Relaxed structures from a DFT study of C on Si's site next to S on C's site in SiC (P63mc); 4H polytype

They can include metastable forms, forms that only their symmetry keeps from distorting, and reference structures, such as a clean host or a free molecule. Many lattices were held, and may come from another functional. Learned potentials proposed many of the starting structures, and made any amorphous part.

A supercell with the defect (48 C, 1 S and 47 Si atoms, charge +1, net moment 1 μB), relaxed in r2SCAN:
96
Lattice="9.2337 5.3311 0 -9.2337 5.3311 0 0 5.3311 10.0772" pbc="T T T"
Si -4.545 2.659 0.019
Si 1.468 2.659 0.019
Si -6.124 5.314 0.005
Si 3.047 5.313 0.005
Si -3.057 5.354 0.02
Si -0.02 5.355 0.02
Si -4.661 7.959 0.003
Si -1.539 7.994 0.004
Si 1.584 7.961 0.002
Si 5.969 5.196 0.065
Si 0.186 10.528 0.065
C -1.536 3.223 0.197
C -1.539 2.762 1.718
C 1.539 2.67 1.893
C -6.154 5.334 1.894
C 3.076 5.334 1.893
C 6.143 5.327 1.902
C -3.085 5.359 1.901
C 0.007 5.359 1.901
C -4.628 8.002 1.892
C -1.539 8.006 1.889
C 1.549 8.003 1.892
C 4.616 8.002 1.893
C 0.012 10.658 1.902
Si -0.016 1.81 2.465
Si 4.598 4.439 2.546
Si -4.614 4.451 2.519
Si -1.539 4.484 2.507
Si 1.538 4.451 2.518
Si -6.157 7.109 2.529
Si -3.086 7.124 2.522
Si 0.01 7.124 2.522
Si 3.08 7.109 2.528
Si 6.174 7.142 2.464
Si -1.538 9.773 2.518
Si 1.559 9.771 2.546
C -1.538 4.448 4.401
C 1.549 4.439 4.405
C -6.15 7.11 4.424
C -3.079 7.116 4.412
C 0.004 7.116 4.412
C 3.074 7.11 4.424
C 6.173 7.118 4.38
C -4.615 9.776 4.43
C -1.538 9.783 4.403
C 1.54 9.776 4.429
C 4.609 9.77 4.405
C -0.015 12.45 4.381
Si -3.092 5.327 5.001
Si 0.015 5.327 5.001
Si 3.078 5.333 5.043
Si -7.696 7.996 5.025
Si -1.538 8.013 5.008
Si 4.62 7.996 5.025
Si 7.695 8.007 5.027
Si -3.072 10.67 5.034
Si -0.005 10.67 5.034
Si 3.079 10.664 5.043
Si -4.609 8.002 5.056
Si 1.532 8.002 5.056
C 0.02 5.314 6.893
C -1.539 7.992 6.893
C 4.611 7.986 6.919
C 6.135 10.645 6.893
C -6.157 10.655 6.929
C -3.069 10.655 6.935
C -0.009 10.655 6.935
C 3.078 10.655 6.929
C -1.539 13.33 6.922
C 1.544 13.317 6.92
C -4.595 7.999 6.96
C 1.516 7.999 6.96
Si -1.54 6.197 7.325
Si 6.145 8.871 7.542
Si 0.009 14.201 7.543
Si 1.544 6.215 7.554
Si -6.146 8.879 7.56
Si -3.034 8.878 7.598
Si -0.045 8.879 7.598
Si 3.067 8.879 7.559
Si -4.615 11.54 7.554
Si 1.536 11.541 7.555
Si 4.61 11.546 7.554
Si -1.54 11.558 7.561
C 6.118 8.839 9.445
C -4.612 11.53 9.45
C 0.037 14.17 9.445
C 1.56 6.205 9.455
S -1.542 6.251 9.466
C -6.105 8.871 9.456
C 3.026 8.869 9.455
C 1.534 11.532 9.45
C 4.594 11.536 9.455
C -1.54 11.575 9.454
C -2.903 8.877 9.553
C -0.174 8.88 9.554

A supercell with the defect (48 C, 1 S and 47 Si atoms, charge +1, net moment 1 μB), relaxed in HSE06:
96
Lattice="9.2337 5.3311 0 -9.2337 5.3311 0 0 5.3311 10.0772" pbc="T T T"
Si -4.543 2.659 0.019
Si 1.466 2.66 0.019
Si -6.124 5.314 0.005
Si 3.047 5.314 0.005
Si -3.056 5.353 0.021
Si -0.021 5.354 0.021
Si -4.661 7.959 0.002
Si -1.539 7.994 0.004
Si 1.584 7.96 0.002
Si 5.969 5.195 0.065
Si 0.186 10.527 0.065
C -1.536 3.23 0.2
C -1.539 2.763 1.711
C 1.54 2.671 1.893
C -6.155 5.335 1.894
C 3.077 5.334 1.893
C 6.143 5.327 1.903
C -3.086 5.359 1.901
C 0.007 5.359 1.902
C -4.628 8.003 1.892
C -1.539 8.007 1.89
C 1.549 8.004 1.892
C 4.616 8.002 1.893
C 0.012 10.658 1.902
Si -0.017 1.811 2.463
Si 4.598 4.439 2.546
Si -4.615 4.451 2.518
Si -1.539 4.483 2.505
Si 1.538 4.451 2.518
Si -6.157 7.109 2.529
Si -3.086 7.124 2.522
Si 0.01 7.125 2.522
Si 3.08 7.109 2.528
Si 6.175 7.143 2.462
Si -1.538 9.774 2.518
Si 1.558 9.771 2.546
C -1.538 4.448 4.401
C 1.55 4.439 4.405
C -6.149 7.11 4.425
C -3.079 7.115 4.413
C 0.004 7.115 4.413
C 3.073 7.11 4.425
C 6.174 7.118 4.379
C -4.615 9.776 4.43
C -1.538 9.783 4.403
C 1.539 9.776 4.43
C 4.609 9.77 4.405
C -0.016 12.45 4.379
Si -3.092 5.327 5
Si 0.015 5.327 5
Si 3.078 5.333 5.043
Si -7.696 7.995 5.024
Si -1.538 8.013 5.008
Si 4.62 7.995 5.024
Si 7.695 8.007 5.027
Si -3.072 10.67 5.034
Si -0.005 10.67 5.034
Si 3.079 10.664 5.043
Si -4.609 8.003 5.057
Si 1.532 8.002 5.057
C 0.021 5.313 6.893
C -1.539 7.992 6.893
C 4.611 7.986 6.919
C 6.134 10.645 6.893
C -6.157 10.655 6.93
C -3.069 10.654 6.935
C -0.009 10.655 6.936
C 3.078 10.655 6.93
C -1.539 13.33 6.922
C 1.544 13.317 6.919
C -4.594 8 6.962
C 1.515 7.999 6.961
Si -1.54 6.197 7.324
Si 6.145 8.87 7.542
Si 0.009 14.201 7.543
Si 1.544 6.215 7.555
Si -6.146 8.879 7.559
Si -3.033 8.878 7.6
Si -0.046 8.879 7.6
Si 3.067 8.879 7.559
Si -4.615 11.54 7.554
Si 1.536 11.541 7.555
Si 4.61 11.546 7.555
Si -1.54 11.558 7.561
C 6.118 8.838 9.445
C -4.611 11.529 9.45
C 0.037 14.169 9.445
C 1.56 6.206 9.455
S -1.542 6.255 9.468
C -6.104 8.871 9.456
C 3.025 8.869 9.455
C 1.533 11.532 9.45
C 4.594 11.536 9.455
C -1.54 11.575 9.454
C -2.897 8.874 9.556
C -0.181 8.877 9.556

A supercell with the defect (48 C, 1 S and 47 Si atoms, charge +1, net moment 1 μB), relaxed in PBEsol:
96
Lattice="9.2337 5.3311 0 -9.2337 5.3311 0 0 5.3311 10.0772" pbc="T T T"
Si -4.541 2.66 0.018
Si 1.465 2.661 0.018
Si -6.126 5.313 0.006
Si 3.048 5.312 0.006
Si -3.055 5.351 0.022
Si -0.022 5.353 0.022
Si -4.661 7.958 0.003
Si -1.539 7.994 0.003
Si 1.585 7.961 0.002
Si 5.967 5.194 0.067
Si 0.187 10.527 0.066
C -1.534 3.204 0.189
C -1.54 2.762 1.697
C 1.539 2.671 1.893
C -6.155 5.335 1.894
C 3.076 5.335 1.894
C 6.143 5.328 1.905
C -3.087 5.359 1.902
C 0.007 5.359 1.902
C -4.628 8.003 1.892
C -1.539 8.007 1.889
C 1.548 8.004 1.892
C 4.616 8.002 1.893
C 0.011 10.66 1.904
Si -0.021 1.811 2.463
Si 4.598 4.44 2.546
Si -4.615 4.451 2.518
Si -1.54 4.483 2.502
Si 1.539 4.451 2.518
Si -6.158 7.109 2.53
Si -3.086 7.125 2.523
Si 0.01 7.125 2.523
Si 3.08 7.11 2.528
Si 6.178 7.143 2.462
Si -1.538 9.775 2.518
Si 1.558 9.772 2.545
C -1.537 4.446 4.398
C 1.55 4.439 4.405
C -6.148 7.11 4.425
C -3.079 7.116 4.413
C 0.004 7.116 4.413
C 3.073 7.11 4.425
C 6.174 7.119 4.377
C -4.615 9.777 4.43
C -1.537 9.783 4.403
C 1.539 9.777 4.43
C 4.609 9.77 4.405
C -0.016 12.45 4.378
Si -3.091 5.328 5
Si 0.015 5.328 5
Si 3.077 5.334 5.043
Si -7.697 7.995 5.024
Si -1.538 8.013 5.009
Si 4.62 7.995 5.024
Si 7.695 8.007 5.027
Si -3.071 10.671 5.034
Si -0.005 10.671 5.034
Si 3.08 10.664 5.043
Si -4.609 8.004 5.058
Si 1.532 8.003 5.058
C 0.021 5.313 6.895
C -1.539 7.994 6.894
C 4.611 7.985 6.918
C 6.133 10.644 6.894
C -6.158 10.655 6.929
C -3.069 10.654 6.935
C -0.009 10.654 6.936
C 3.079 10.655 6.93
C -1.539 13.33 6.921
C 1.544 13.316 6.919
C -4.594 8.001 6.962
C 1.515 8.001 6.962
Si -1.54 6.197 7.327
Si 6.145 8.87 7.542
Si 0.009 14.201 7.542
Si 1.544 6.216 7.555
Si -6.148 8.879 7.559
Si -3.034 8.879 7.602
Si -0.045 8.88 7.602
Si 3.068 8.879 7.559
Si -4.615 11.54 7.554
Si 1.536 11.541 7.554
Si 4.61 11.547 7.555
Si -1.54 11.559 7.56
C 6.119 8.836 9.443
C -4.61 11.526 9.449
C 1.532 11.529 9.45
C 0.036 14.168 9.443
C 1.56 6.208 9.454
S -1.544 6.281 9.481
C -6.103 8.87 9.455
C 3.024 8.868 9.454
C 4.593 11.538 9.454
C -1.539 11.574 9.454
C -2.887 8.866 9.559
C -0.189 8.869 9.559

A supercell with the defect (48 C, 1 S and 47 Si atoms, charge +1, net moment 1 μB), relaxed in RPBE:
96
Lattice="9.2337 5.3311 0 -9.2337 5.3311 0 0 5.3311 10.0772" pbc="T T T"
Si -4.543 2.661 0.017
Si 1.466 2.661 0.017
Si -6.126 5.313 0.006
Si 3.048 5.313 0.005
Si -3.056 5.351 0.021
Si -0.021 5.353 0.021
Si -4.661 7.959 0.002
Si -1.539 7.994 0.003
Si 1.585 7.961 0.002
Si 5.967 5.194 0.067
Si 0.187 10.527 0.066
C -1.535 3.213 0.193
C -1.54 2.76 1.707
C 1.539 2.671 1.893
C -6.155 5.335 1.894
C 3.077 5.335 1.894
C 6.144 5.329 1.906
C -3.087 5.359 1.902
C 0.007 5.359 1.902
C -4.628 8.003 1.892
C -1.539 8.007 1.889
C 1.549 8.004 1.892
C 4.616 8.002 1.893
C 0.011 10.66 1.905
Si -0.02 1.811 2.465
Si 4.598 4.44 2.546
Si -4.615 4.451 2.518
Si -1.539 4.483 2.504
Si 1.539 4.451 2.518
Si -6.158 7.109 2.53
Si -3.086 7.125 2.523
Si 0.01 7.125 2.523
Si 3.08 7.11 2.529
Si 6.177 7.143 2.464
Si -1.538 9.775 2.519
Si 1.558 9.772 2.545
C -1.537 4.447 4.399
C 1.55 4.439 4.405
C -6.149 7.11 4.425
C -3.079 7.116 4.413
C 0.004 7.116 4.413
C 3.073 7.11 4.424
C 6.174 7.119 4.378
C -4.615 9.777 4.43
C -1.537 9.784 4.403
C 1.539 9.777 4.43
C 4.608 9.77 4.405
C -0.016 12.45 4.379
Si -3.091 5.327 5
Si 0.015 5.328 5
Si 3.077 5.333 5.043
Si -7.697 7.995 5.024
Si -1.538 8.013 5.009
Si 4.62 7.995 5.024
Si 7.695 8.007 5.027
Si -3.072 10.671 5.034
Si -0.005 10.671 5.034
Si 3.08 10.664 5.043
Si -4.609 8.003 5.058
Si 1.532 8.003 5.057
C 0.022 5.312 6.895
C -1.539 7.994 6.894
C 4.611 7.985 6.919
C 6.133 10.644 6.894
C -6.158 10.655 6.929
C -3.07 10.654 6.935
C -0.009 10.654 6.936
C 3.079 10.655 6.93
C -1.539 13.33 6.921
C 1.545 13.316 6.919
C -4.594 8.001 6.962
C 1.515 8.001 6.961
Si -1.54 6.196 7.325
Si 6.145 8.87 7.542
Si 0.009 14.201 7.542
Si 1.544 6.216 7.555
Si -6.148 8.879 7.559
Si -3.035 8.879 7.601
Si -0.044 8.88 7.601
Si 3.068 8.879 7.559
Si -4.615 11.54 7.554
Si 1.536 11.541 7.555
Si 4.61 11.547 7.555
Si -1.54 11.558 7.56
C 6.119 8.836 9.443
C -4.611 11.527 9.449
C 1.533 11.53 9.45
C 0.035 14.168 9.442
C 1.56 6.208 9.454
S -1.543 6.271 9.476
C -6.104 8.871 9.455
C 3.025 8.869 9.454
C 4.593 11.538 9.453
C -1.539 11.574 9.453
C -2.895 8.869 9.555
C -0.182 8.872 9.555
